crystal  space group  case  experimental value  theory  remark  result
TaFeLaNaO6  F-43m  -  -  revTPSS  -  net moment 0.10 μB per atom
NiGeAs  F-43m  -  -  DFT (PBE)  without LO-TO splitting  top optical phonon 180 cm⁻¹
WNbTe4  -  isolated sheet, biaxially strained in plane by +3%  -  BLYP  -  work function 4.72 eV
Zn7S5Se2  I-4m2  -  -  PBEsol+U  -  hole mass (harmonic mean over directions) 0.425 m_e
rubidium graphite (RbC8)  P6/mmm  -  -  PET-OMat-S (machine-learned potential)  -  volume 13.9 Å³ per atom
HfZr3O8  R-3m  -  -  MACE-MPA-0 (machine-learned potential)  -  volume 11.3 Å³ per atom
Bi2RuBa  I4/mmm  -  -  SevenNet-l3i5 (machine-learned potential)  -  volume 32.5 Å³ per atom
SnSSe  -  isolated sheet  -  rSCAN  -  computed band gap 1.34 eV
Sn8CuAu  C222  -0.5% equibiaxial strain in (001)  -  optB88-vdW  -  volume 25.4 Å³ per atom
CaH12O6Br2  P321  -  -  DFT (LDA)  -  hole mass (harmonic mean over directions) 1.286 m_e
antifluorite lithium sulfide  Fm-3m  -2% equibiaxial strain in (001)  -  DFT (PBEsol)  -  static permittivity 7.2
ordered Ba0.5Sr0.5TiO3  Cm  biaxially strained by +4.5% in the (001) plane, cell otherwise fixed  -  DFT (r2SCAN)  -  energy relative to the unstrained cell 34.32 meV/atom; mean in-plane stress, positive in tension 8.203 GPa
PdPt3Si4  Pm  -  -  DFT (PBEsol)  -  volume 14.8 Å³ per atom
ordered Hg0.5Zn0.5S  R3m  +3% equibiaxial strain in (0001)  -  Stillinger-Weber (force field)  -  lowest optical phonon at the zone centre (negative if imaginary) 78.48 cm⁻¹
VSiCSn  R3m  -  -  rev-vdW-DF2  -  energy of formation 0.47 eV per atom
CdY2O4  I4/mmm  under 4 GPa pressure  -  DFT (PBEsol)  -  lattice constant a 4.055 Å; lattice constant c 11.13 Å; density 6.428 g/cm³; mean distance to the nearest neighbour 2.178 Å
SnSb2Te4  -  isolated sheet  -  hybrid DFT (HSE06)  -  electron affinity 4.14 eV
HfFe2SrO6  R32  -  -  DFT (PBEsol)  -  density of states within about 0.2 eV of the Fermi level 0.414 states/eV per atom; spin polarisation near the Fermi level -77.33 %; largest spin moment on one atom 2.606 μB
layered LiNiO2  R-3m  -  -  WC  -  density of states within about 0.2 eV of the Fermi level 0.594 states/eV per atom; mean Fermi velocity 1.642 10⁵ m/s; spin polarisation near the Fermi level 99.98 %; largest spin moment on one atom 0.768 μB
B2 AuCd  Pm-3m  +0.8% biaxial strain in the (001) plane  -  revPBE  without LO-TO splitting  top optical phonon 119 cm⁻¹
FeIr2Sn3  Cmmm  on the lattice of FeCo2Sn3  -  DFT (PBE)  -  net moment 0.33 μB per atom
SnNbS2Se2  P2/m  -0.8% equibiaxial strain in (100)  -  PBE+D3(BJ)  doubtful  energy relative to the unstrained cell 1.093 meV/atom
SnGaZr6  P-6m2  -3% equibiaxial strain in (0001)  -  DFT (PBE)  -  volume 20.6 Å³ per atom
InLiRb2Cl6  P4/mmm  -  -  DFT (PBEsol)  -  computed band gap 1.14 eV
ordered ScI1.5Br1.5  R3  -  -  SevenNet-0+D3(BJ) (machine-learned potential)  -  bulk modulus 11 GPa
Pb2SnZr3O9  P-3m1  -  -  DFT (PBEsol)  -  volume 14.3 Å³ per atom
D022 Al3Mo  -  under uniaxial strain of -0.8% in the [110] direction  -  DFT (PBEsol)  -  mean transverse strain 0.133 %
germanium (Ge)  -  -  Poisson's ratio = 0.28, microindentation hardness = 7.8 GPa, longitudinal speed of sound = 5400 m/s, transverse speed of sound = 3.1 km/s (293 K), Debye temperature = 360 K (diamond type)  DFT (LDA)  -  Poisson's ratio (Hill average) 0.198; Vickers hardness (empirical estimate) 8.311 GPa; longitudinal speed of sound in a polycrystal 5.145 km/s; transverse speed of sound in a polycrystal 3.158 km/s; elastic Debye temperature 371.2 K
β-lithium orthovanadate  -  +0.75% equibiaxial strain in (001)  -  DFT (PBEsol)  -  longest distance from V to its first shell of neighbours 1.722 Å; strain normal to the (001) plane -0.727 %
FeMn2CSn  P4/mmm  -  -  MACE-MPA-0 (machine-learned potential)  without LO-TO splitting  top optical phonon 512 cm⁻¹
GeSi5C5Sn  P3m1  -1% equibiaxial strain in (0001)  -  DFT (PBE)  -  volume 12.6 Å³ per atom
MnCdO2  R-3m  +2.4% equibiaxial strain in (0001)  -  DFT (PBEsol)  -  computed band gap 0.00 eV